Simulation summary

PBE run on Al3As2Sb [P3m1], (11-20) surface, 4.1 Å film finished: EA = 3.52 eV
LAK run on diamond cubic Si(111) slab, 15.7 Å thick hydrogen-passivated film finished: EA = 3.54 eV
LDA run on AlGaTe2, sheet finished: EA = 3.94 eV
WC run on InBP2 [P3m1], (11-20) surface, 3.7 Å film finished: EA = 4.46 eV
PBE run on ScAlO3 [R3c], (11-20) surface, 5.1 Å film finished: EA = 2.75 eV
HSE06@PBE run on 3C-SiC(110) slab, 4.6 Å thick hydrogen-passivated film finished: EA = 2.14 eV
HSE06@PBE run on MgCdZnO3 (magnesium cadmium zinc oxide) [#8], (010) face, 5.0 Å thick layer finished: EA = 3.83 eV
r2SCAN run on tetragonal AgGaS2(110) slab, 6.1 Å thick layer finished: EA = 3.81 eV
PBEsol+D3(BJ) run on GaAl3PAs3(010) slab [#8], 6.0 Å thick layer finished: EA = 4.99 eV
PBE run on HgZnSeTe(11-20) slab [#160], 6.6 Å thick layer finished: EA = 4.16 eV
HSE06@PBE run on wurtzite AlN(10-10) slab [#186], 13.5 Å thick layer finished: EA = 2.58 eV [experimental value: AlN (wurtzite, P63mc): electron affinity = 1.9 eV (298 K)]
PBE run on orthorhombic LiMgN(001) slab, 10.0 Å thick layer finished: EA = 2.46 eV
PBE run on LiC [Immm], (100) surface, 5.4 Å film finished: EA = 2.58 eV
r2SCAN run on HfC (hafnium carbide) [#194], (0001) face, 7.0 Å thick layer finished: EA = 3.14 eV
HSE06@PBE run on Pb5Se4Te(100) slab [#12], 18.9 Å thick layer finished: EA = 3.83 eV
WC run on GaAlNP(11-20) slab [#160], 7.1 Å thick layer finished: EA = 4.50 eV
r2SCAN+rVV10 run on TlPbI3 (thallium lead iodide) [#63], (110) face, 17.5 Å thick layer finished: EA = 3.54 eV
PBE+D3(BJ) run on Sn4SeS7 [#156], 2D slab, 2 layers thick (remark: doubtful) finished: EA = 5.16 eV
PBEsol run on Mg2Cd2HgTeSe4(100) slab [#5], 4.8 Å thick layer finished: EA = 4.38 eV
PBEsol run on MgZnO2 [P3m1], (11-20) surface, 9.9 Å film finished: EA = 3.91 eV
HSE06@PBE run on Mg2Si [Fm-3m], (111) surface, 11.0 Å film finished: EA = 2.57 eV
PBEsol+D3(BJ) run on beta-Si3N4 [P63/m], (0001) surface, 5.8 Å film finished: EA = 3.80 eV [experimental value: Si3N4 (amorphous): electron affinity = 2 eV]
PBEsol run on InGaPSb(11-20) slab [#160], 6.4 Å thick layer finished: EA = 4.62 eV
HSE06@PBE run on α-quartz GeO2(0001) slab [#154], 9.5 Å thick layer finished: EA = 4.06 eV
PBEsol+D3 run on Ga2TeS [R3m], sheet, 4 layers (remark: doubtful) finished: EA = 5.54 eV
r2SCAN run on MgCdS2 (magnesium cadmium sulfide) [#156], (11-20) face, 8.1 Å thick layer finished: EA = 3.60 eV
PBE run on GaAlB2N4(010) slab [#8], 7.1 Å thick layer finished: EA = 3.14 eV
MS2 run on GeSiO4 [P21212], (010) surface, 7.0 Å film finished: EA = 4.36 eV
r2SCAN+D3(BJ) run on Sb4S3Te3 [#12], 2D slab, 1 ML finished: EA = 4.50 eV
PBE run on rock-salt MgS [Fm-3m], (001) surface, 13.1 Å film finished: EA = 2.81 eV
PBE0@PBE run on ZrGeO4(001) slab [#88], 10.5 Å thick layer finished: EA = 2.54 eV
PBE run on Mg4SiGe(11-20) slab [#166], 11.2 Å thick layer finished: EA = 3.79 eV